Calculated properties

Hf₀.₅Zr₀.₅O₂:Fe (6.25 cat%) in the monoclinic P21/c phase with compensating V_O on 1.56% of sites (stress-free, Hf₁₅Zr₁₅Fe₂O₆₃ SQS supercell, one configuration) was studied in r²SCAN+rVV10, where its mean Born effective charge of Fe equals 3.64 e, its mean Born effective charge of Hf equals 5.17 e, its mean Born effective charge of Zr equals 5.26 e and its mean Born effective charge of O equals -2.60 e.